compound, symmetry, method, result
Y2MgPd2, P4/mbm, r2SCAN, bulk modulus B_0 81 GPa
CaAu12In6, R-3, r2SCAN, In quadrupolar coupling magnitude 242 MHz; max. NQR freq. (In) 37.4 MHz
ZrSe, Pnma, r2SCAN, formation energy -1.47 eV/atom
In2AlCrTe6, C2/c, r2SCAN+rVV10, highest spin moment in any atom-centred sphere 3.21 μB
K4Al2Nb11O20F, I4/mmm, r2SCAN + spin-orbit coupling, energy separation of the spin-split valence bands 0.00 meV; valence-band spin-splitting coefficient α 0.00 eV Å; conduction-band spin splitting Δ_c 0.00 meV; spin-splitting coefficient α_CB 0.00 eV Å
MgMoRh6, P4/mmm, r2SCAN, absorption cross section per unit volume of a small sphere in water from 400 to 700 nm 6.9 μm²/μm³; absorption cross section per unit volume of a small sphere in water from 700 to 1350 nm 2.5 μm²/μm³
La2Rh4Bi3Sb, P-4m2, r2SCAN, V/N 23.2 A^3/atom
CaRhAs2, P4/nmm, r2SCAN, V/N 20.1 A^3/atom